First-principles data

Crystal, Symmetry, Method, Result
Cu2Au7Al2, C2/m, r²SCAN, nearest-neighbour bond length d(Au–Al) 2.56 Å; nearest-neighbour bond length d(Cu–Au) 2.65 Å
Sr3Al2(SeO3)6, R-3c, r²SCAN, nearest-neighbour bond length d(Se–O) 1.66 Å; nearest-neighbour bond length d(Al–O) 1.91 Å; nearest-neighbour bond length d(Sr–O) 2.57 Å
RbGdMnO3, Cmcm, r²SCAN+U, nearest-neighbour bond length d(Mn–O) 1.95 Å; nearest-neighbour bond length d(Gd–O) 2.33 Å; nearest-neighbour bond length d(Rb–O) 3.00 Å
Pd3AuAl2, P21/m, r²SCAN, nearest-neighbour bond length d(Pd–Al) 2.49 Å; nearest-neighbour bond length d(Au–Al) 2.64 Å
HgIn2PaBr6, C2, r²SCAN+rVV10, nearest-neighbour bond length d(Hg–In) 2.72 Å; nearest-neighbour bond length d(Pa–Br) 2.76 Å
Ba3YAl8, R3m, r²SCAN, NN Al–Al separation 2.87 Å; nearest-neighbour bond length d(Y–Al) 3.36 Å; nearest-neighbour bond length d(Ba–Al) 3.38 Å
AgCu2SiSe4, I-42m, r²SCAN, nearest-neighbour bond length d(Si–Se) 2.30 Å; nearest-neighbour bond length d(Cu–Se) 2.40 Å; nearest-neighbour bond length d(Ag–Se) 2.62 Å
BaAu2S2, I41/amd, r²SCAN+rVV10, nearest-neighbour bond length d(Au–S) 2.31 Å; nearest-neighbour bond length d(Ba–S) 3.14 Å
LaNpSn6, P4/mmm, r²SCAN, nearest-neighbour bond length d(Np–Sn) 3.31 Å; NN Sn–Sn separation 3.31 Å; nearest-neighbour bond length d(La–Sn) 3.37 Å
La4GeBi2Se, P2/m, r²SCAN+rVV10, nearest-neighbour bond length d(La–Ge) 3.09 Å; nearest-neighbour bond length d(La–Se) 3.15 Å; nearest-neighbour bond length d(La–Bi) 3.25 Å
NbV2W3Mo6, Cmmm, r²SCAN, nearest-neighbour bond length d(V–Mo) 2.68 Å; nearest-neighbour bond length d(Nb–Mo) 2.71 Å; nearest-neighbour bond length d(W–Mo) 2.72 Å; NN W–W separation 2.73 Å
V2Cr4C3P3, C2/c, r²SCAN, nearest-neighbour bond length d(Cr–C) 2.04 Å; nearest-neighbour bond length d(V–C) 2.06 Å; nearest-neighbour bond length d(Cr–P) 2.40 Å
Li2PbSiSe2S2, C2, r²SCAN, nearest-neighbour bond length d(Si–S) 2.13 Å; nearest-neighbour bond length d(Si–Se) 2.28 Å; nearest-neighbour bond length d(Li–S) 2.44 Å; nearest-neighbour bond length d(Pb–S) 2.98 Å
Pd2Cu2Ag2Au, C2/m, r²SCAN, nearest-neighbour bond length d(Cu–Ag) 2.70 Å; nearest-neighbour bond length d(Pd–Cu) 2.71 Å; nearest-neighbour bond length d(Pd–Au) 2.75 Å
BaCa2CuF8, P-1, r²SCAN+U, nearest-neighbour bond length d(Cu–F) 1.86 Å; nearest-neighbour bond length d(Ca–F) 2.28 Å; nearest-neighbour bond length d(Ba–F) 2.53 Å
CePuBr5, P21/m, r²SCAN+rVV10, nearest-neighbour bond length d(Ce–Br) 2.95 Å; nearest-neighbour bond length d(Pu–Br) 3.01 Å
TlMnCr2O8, C2/m, r²SCAN+U, nearest-neighbour bond length d(Cr–O) 1.60 Å; nearest-neighbour bond length d(Mn–O) 1.92 Å; nearest-neighbour bond length d(Tl–O) 2.85 Å
GdPd, Cmcm, r²SCAN, NN Pd–Pd separation 2.91 Å; nearest-neighbour bond length d(Gd–Pd) 2.95 Å
Sr2Pt6AlB, R-3m, r²SCAN, nearest-neighbour bond length d(Pt–B) 2.12 Å; nearest-neighbour bond length d(Pt–Al) 2.55 Å; nearest-neighbour bond length d(Sr–Pt) 3.12 Å
Fe3Co5, Im-3m, r²SCAN, NN Co–Co separation 2.45 Å; nearest-neighbour bond length d(Fe–Co) 2.45 Å
LaScNi2, R-3m, r²SCAN, nearest-neighbour bond length d(Sc–Ni) 2.62 Å; nearest-neighbour bond length d(La–Ni) 2.96 Å
K3Ca2NpO6, C2/m, r²SCAN+U, nearest-neighbour bond length d(Np–O) 2.17 Å; nearest-neighbour bond length d(Ca–O) 2.39 Å; nearest-neighbour bond length d(K–O) 2.71 Å
K2Ta2O3F6, Pnma, r²SCAN, nearest-neighbour bond length d(Ta–O) 1.90 Å; nearest-neighbour bond length d(Ta–F) 1.96 Å; nearest-neighbour bond length d(K–F) 2.71 Å
ordered Ba0.5Ca0.5SnO3, Pmc21, r²SCAN, nearest-neighbour bond length d(Sn–O) 2.03 Å; nearest-neighbour bond length d(Ca–O) 2.40 Å; nearest-neighbour bond length d(Ba–O) 2.60 Å
La3Co2, R-3c, r²SCAN, nearest-neighbour bond length d(La–Co) 2.70 Å
K3Fe5(PO4)6, C2/c, r²SCAN+U, nearest-neighbour bond length d(P–O) 1.51 Å; nearest-neighbour bond length d(Fe–O) 1.89 Å; nearest-neighbour bond length d(K–O) 2.59 Å
La3Sc, Pm-3m, r²SCAN, NN La–La separation 3.63 Å; nearest-neighbour bond length d(La–Sc) 3.63 Å
CaYCo, C2/m, r²SCAN, NN Co–Co separation 2.27 Å; nearest-neighbour bond length d(Y–Co) 2.88 Å; nearest-neighbour bond length d(Ca–Co) 2.91 Å
Zr5Si2Bi, I4/mcm, r²SCAN, NN Si–Si separation 2.58 Å; nearest-neighbour bond length d(Zr–Si) 2.75 Å; nearest-neighbour bond length d(Zr–Bi) 3.03 Å
tetragonal KN3, I4/mcm, r²SCAN, NN N–N separation 1.18 Å; nearest-neighbour bond length d(K–N) 2.95 Å
CsCaTmCl6, P312, r²SCAN+rVV10, nearest-neighbour bond length d(Tm–Cl) 2.60 Å; nearest-neighbour bond length d(Ca–Cl) 2.72 Å; nearest-neighbour bond length d(Cs–Cl) 3.43 Å
C19H15NO2, P-1, r²SCAN+rVV10, nearest-neighbour bond length d(H–O) 1.01 Å; nearest-neighbour bond length d(C–H) 1.08 Å; nearest-neighbour bond length d(C–O) 1.23 Å; NN C–C separation 1.38 Å; nearest-neighbour bond length d(C–N) 1.40 Å